First-principles data

## carbon interstitial at the Σ75 asymmetric grain boundary (3 -4 0)/(2 -11 10) in face-centered cubic iridium, misorientation angle 52.2°, number 3 of 160 candidate sites, most stable first, ranked by a machine-learned force field, solute areal density 0.9 nm⁻²
RPBE results
remark: not checked against measurements
segregation energy relative to the most stable bulk Ir site (negative = bound): -1.51 eV